Computed values

At the PET-OMat-S (machine-learned potential) level, SnNi6W (space group P4/mmm) shows a K_0 of 189 GPa.
At the PBEsol level, TaCa2CsO5 (space group Immm) shows an average volume per atom of 14.8 Å³/atom.
At the BEEF-vdW level, Pb3SSe2 (space group C2/c) (remark: doubtful) shows a m_e* of 0.16 m_e.
At the PBEsol level, MoWC2 (space group Amm2) shows a bulk resistivity at room temperature of 9.3 micro-ohm cm.
According to PBEsol, CrP (space group I41md) (on the lattice of VP) has a mean distance to the closest neighbouring atom of 2.351 Å and an average nearest-neighbor distance at the 6-coordinate Cr site of 2.370 Å.
According to PET-OMat-S (machine-learned potential), Zn3STe2 (space group P3m1) has a K_0 of 48 GPa.
According to PET-MAD-S 1.6 (machine-learned potential), Mg2RaTeS2 (space group Immm) has a softest optical mode frequency at q = 0 (negative if unstable) of 34.26 cm^-1.
According to r²SCAN+D3(BJ), TiZr2HfO8 (space group I-42m) ((001) biaxial strain, ε = +2%) has a theoretical smallest direct gap of 3.921 eV.